Calculated properties

K₂TaNbO₆ (P4/mmm, No. 123) | DFT-PBEsol | frequency of the lowest Γ-point optical mode (negative values denote imaginary frequencies): -149.7 1/cm
SnSiO₄ (Imm2, No. 44) | MACE-MPA-0+D3(BJ) (machine-learned potential) | frequency of the lowest Γ-point optical mode (negative values denote imaginary frequencies): -108.7 1/cm
AgInPCl (P3m1, No. 156), +4.5% biaxial strain parallel to (101̄0) | revPBE | frequency of the lowest Γ-point optical mode (negative values denote imaginary frequencies): 26.78 1/cm
AlBiO₃ (R3̄, No. 148), +2.4% biaxial strain parallel to (0001) | PBE+D3(BJ) | frequency of the lowest Γ-point optical mode (negative values denote imaginary frequencies): 107.3 1/cm